Calculated properties

With r²SCAN, we obtain for KRbTiBrCl$_{5}$ (Imm2) (remark: doubtful) a reciprocal of the direction-averaged inverse hole effective mass of 1.231 m_0.

With PBEsol, we obtain for a CsRbPdSe$_{2}$(100) slab (Imm2) (11.5 Å thin film) an E$_{surf}$ of 0.6 J m⁻².

With r²SCAN, we obtain for an ordered In$_{2}$S$_{1.5}$Se$_{1.5}$(100) slab (C2) (19.6 Å thin film) an E$_{vac}$ − E$_{CBM}$ of 5.4 eV.

With r²SCAN, we obtain for the (110) surface of HfZr3NbN5 (I4mm) (9.0 Å film) (remark: doubtful: the cells may differ in a second way, such as a distortion that only some of them made, so their differences needn't come from the stated change) a D(E) averaged from about 0.2 eV below to about 0.2 eV above E$_{F}$ of 0.249 states/eV per atom.

With rev-vdW-DF2, we obtain for the (101) surface of Pd3CuIn2 (P4/mmm) (9.2 Å film) a D(E) averaged from about 0.2 eV below to about 0.2 eV above E$_{F}$ of 0.433 states/eV per atom.

Calculations on neutral oxygen at an interstitial site (O$_{\mathrm{i}}$) in Co$_{7}$NiB$_{8}$ (Pm) (32-site supercell, all Δμ = 0 relative to the elemental phases) with r2SCAN+rVV10 yield a formation energy of 3.9 eV.

Calculations on Ti3Cu4Al2 (P-3m1) with PBEsol yield a bulk elastic modulus of 141 GPa.

With PBEsol, we obtain for Nb$_{5}$Fe (P4/mmm) a D(E) averaged from about 0.4 eV below to about 0.4 eV above E$_{F}$ of 0.996 states/eV per atom, an electron spin polarization in an energy window around E$_{F}$ of 5.92 % and a largest single-site spin moment (m$_{max}$) of 1.018 μ_B.

Calculations on a L21 Zr$_{2}$TiAl(110) slab (7.2 Å thin film) with r²SCAN yield a workfunction of 4.0 eV.

Calculations on a chlorine substitutional on sulfur (ClS) (next to 3 Nb) in NbPtS$_{4}$ (P-3m1) (1 out of 16) with OFR2 yield a D(E) averaged from about 0.4 eV below to about 0.4 eV above E$_{F}$ of 0.327 states/eV per atom.

Calculations on a BaY$_{3}$Ru(001) slab (Pmma) (6.6 Å thin film) with PBEsol+DMFT yield a calculated E$_{g}$ of 0.0 eV.

Calculations on a neutral missing palladium atom (VPd) (site 3 of 5) in WPd$_{12}$Sn$_{3}$ (P4/mmm) (32-atom simulation cell) with r2SCAN+D3(BJ)-ATM yield a D(E) averaged from about 0.4 eV below to about 0.4 eV above E$_{F}$ of 0.499 states/eV per atom.

With r²SCAN, we obtain for a CsCrSe$_{2}$(11-20) slab (R-3m) (7.7 Å thin film) an E$_{surf}$ of 0.4 J m⁻².

With MEAM (force field), we obtain for L12 CrNi3 (Pm-3m) a modulus of rigidity (Hill average) of 78.41 GPa, a modulus of elasticity (Hill average) of 206.6 GPa, a stiffness matrix element C11 of 248.4 GPa, a stiffness matrix element C12 of 159.2 GPa, a stiffness matrix element C44 of 114.3 GPa and a Poisson's ratio from the Hill-averaged bulk and shear moduli of 0.318.

Calculations on a MnCo$_{5}$(110) slab (P4/mmm) (6.9 Å thin film) with r²SCAN yield a workfunction of 4.2 eV.

With r²SCAN, we obtain for Sc$_{2}$ZrNi$_{4}$Si$_{4}$ (Immm) a formation enthalpy of -0.9 eV per atom.

Calculations on a (111) film of Rb2ZrBr6 (about 12 Å thick (on the ordered crystal's own axes), with K for the outermost Rb) with PBEsol yield a mean NN distance of 2.819 angstrom, an out-of-plane distance between the outermost atoms of 9.166 angstrom and a nearest-neighbour distance from a substitution site to the rest of the slab of 3.337 angstrom.

Calculations on a Pd$_{7}$SnGe$_{2}$(100) slab (I4/mmm) (8.0 Å thin film) with HISS yield a workfunction of 4.6 eV.

Calculations on Sc$_{4}$HfNi$_{5}$ (P4/mmm) with MACE-MPA-0 (machine-learned potential) yield a bulk elastic modulus of 109 GPa.

With BEEF-vdW, we obtain for Ag substituting for Pd (next to 8 Pd and 4 Ti) in ScTiPd6 (P4/mmm) (1 in 24) (remark: doubtful: it includes the strain energy of another functional's geometry) a substitution energy E$_{sub}$ of 0.5 eV.

Calculations on a CaMg$_{2}$Rh(010) slab (Pnma) (7.8 Å thin film) with HSE06 yield a D(E) averaged from about 0.2 eV below to about 0.2 eV above E$_{F}$ of 0.397 states/eV per atom.

Calculations on a hafnium substitutional on nickel (HfNi) in trirutile-type nickel tantalate (1 out of 4) with r²SCAN yield a total magnetic moment per cell of 4 μ_B and a largest single-site spin moment (m$_{max}$) of 1.482 μ_B.

Calculations on the (010) surface of ZrPt6Zn5 (Cmmm) (6.0 Å film) with r2SCAN+SOC yield a D(E) averaged from about 0.2 eV below to about 0.2 eV above E$_{F}$ of 0.487 states/eV per atom.

Calculations on Ba$_{2}$VSe$_{3}$S (P2$_{1}$) with PET-OMat-S (machine-learned potential) yield a formation enthalpy of -1.5 eV per atom.